* monoclinic hafnium(IV) oxide, (001) facet, 10.5 Å thick film: DFT-PBE mean NN distance 1.999 angstrom, slab thickness between the outermost nuclei 9.994 angstrom, shortest interatomic distance d_min 1.971 angstrom
* monoclinic Ru2CSi (P21), (100) facet, 13.2 Å thick film: DFT-PBEsol mean NN distance 2.078 angstrom, slab thickness between the outermost nuclei 11.83 angstrom, shortest interatomic distance d_min 1.915 angstrom
* Na2CoGaO4 (C2/m), (010) surface, 4.4 Å film: DFT-PBEsol mean NN distance 1.965 angstrom, slab thickness between the outermost nuclei 3.422 angstrom, shortest interatomic distance d_min 1.784 angstrom
* orthorhombic diantimony triselenide (Pnma), nanosheet, 1-layer-thick film: PBE+D3(BJ) mean NN distance 2.711 angstrom, z_max − z_min of the atomic positions 6.207 angstrom, cell length a 3.992 angstrom, lattice constant b 9.787 angstrom
* FeSi-type ruthenium monosilicide (P213), (001) facet, 11.7 Å thick film: DFT (LDA) mean NN distance 2.375 angstrom, slab thickness between the outermost nuclei 10.00 angstrom, shortest interatomic distance d_min 2.358 angstrom
* monoclinic HfPtSe3Te (Pm), nanosheet, 1-layer-thick film: r²SCAN+D3(BJ) mean NN distance 2.571 angstrom, z_max − z_min of the atomic positions 3.396 angstrom, cell length a 3.759 angstrom, lattice constant b 6.253 angstrom
* monoclinic Ge2SSe (P21/m), nanosheet, layer count 2: rev-vdW-DF2 mean NN distance 2.478 angstrom, z_max − z_min of the atomic positions 8.169 angstrom, average interlayer spacing 5.476 angstrom
* orthorhombic NiCuAl (Imm2), (100) facet, 5.5 Å thick film: DFT-PBE mean NN distance 2.441 angstrom, slab thickness between the outermost nuclei 4.068 angstrom, shortest interatomic distance d_min 2.406 angstrom
* monoclinic silver tetrachloroaluminate (C2/m), nanosheet, 1-layer-thick film: PBE+D3(BJ) mean NN distance 2.392 angstrom, z_max − z_min of the atomic positions 2.736 angstrom, cell length a 3.502 angstrom, lattice constant b 6.829 angstrom
* GaAlSb2 (Cm), (010) surface, 6.6 Å film: DFT-PBE mean NN distance 2.689 angstrom, slab thickness between the outermost nuclei 4.938 angstrom, shortest interatomic distance d_min 2.674 angstrom
* quartz-type germanium(IV) oxide, (0001) facet, 19.0 Å thick film: DFT-PBEsol mean NN distance 1.749 angstrom, slab thickness between the outermost nuclei 16.44 angstrom, shortest interatomic distance d_min 1.738 angstrom
* IrPt, (010) film, about 8 Å thick, with Co for the outermost Ir: DFT-PBEsol mean NN distance 2.554 angstrom, z_max − z_min of the atomic positions 5.665 angstrom, distance from a substituted site to the nearest host atom in the film 2.534 angstrom